RhPt3O8 (space group P2/m) by GGA-PBE → magnetization M 0.07 μ_B/atom
MgCr$_6$Ge$_6$ (space group P6/mmm) by GGA-PBE → magnetization M 0.01 μ_B/atom
magnetite (ferrosoferric oxide) (space group Fd-3m), uniaxial [001] strain of -2% by DFT-LDA → magnetization M 0.57 μ_B/atom [observed: unstrained Fe3O4 (magnetite, Fd-3m): saturation moment per atom = 0.57 μB (approximate value)]
PtCoPd6 (space group R-3m) by GGA-PBE → magnetization M 0.37 μ_B/atom